CuAu2TaTe4 [P-42m], temperature: 300 by r2SCAN => r2SCAN-BTE phonon thermal conductivity at 300 K, maximised over all directions 2.33 W/m·K, lattice contribution to the thermal conductivity at 300 K (directional average, single isotope per element, r2SCAN + BTE) 2.22 W/m·K, r2SCAN BTE 4ph share of heat-carrying phonon scattering at T = 300 K 13.2 %, MFP below which phonons contribute 50% of κ_lat at 300 K (r²SCAN, BTE) 136.4 nm, r2SCAN phonon thermal conductivity in the a direction at 300 K from Boltzmann transport theory 2.16 W/m·K, lattice contribution to the thermal conductivity along b at 300 K (Boltzmann transport, r2SCAN meta-GGA) 2.16 W/m·K
Cs4Hg3Zn3Si2Se12 [C2/c], temperature: 300 by r2SCAN => κ_ph ∥ c (300 K, BTE, r2SCAN) 0.26 W/m·K
tetragonal Ta2SnO6 [P4, No. 75] by MPB, on r2SCAN with the gap of HSE06 => minimum center-to-center spacing of two waveguides at a wavelength of 532 nm 741 nm
cubic tungsten dinitride [Fd-3m, No. 227] by HSE06 => calculated min. direct gap 1.42 eV, calculated band gap including spin-orbit coupling 1.37 eV, crystallographic density D_x 4.62 g/cm³, formation energy with respect to competing phases 206 meV/atom [experimental value: WN2 (phase not stated): density 7.7 g/cm³ (298 K)]
layered TiLiO2 by r2SCAN (remark: the magnetic order is undecided) => magnetization M 0.0 μB per atom
rhombohedral Ba3MnO8P [R3m, No. 160] by HSE06 => formation energy from the elements -2.6 eV atom⁻¹
Se6O11F2 [C2] by r2SCAN+D4 => cell volume per atom 14 Å3/atom
orthorhombic NiSmGe3 [Cmmm, No. 65] by r2SCAN => Drude plasma frequency calculated with r2SCAN 4.04 eV, ρ(300 K) for 8 nm × 8 nm wire from r2SCAN 37.7 μΩ-cm, phonon contribution to the resistivity at 77 K (Ziman formula, r2SCAN meta-GGA) 5.36 μΩ-cm, τ_Drude (300 K, r2SCAN) 10.1 fs, r2SCAN phonon-limited TCR at 300 K 0.353 % per K, maximum-to-minimum directional resistivity ratio from the r²SCAN functional 4.15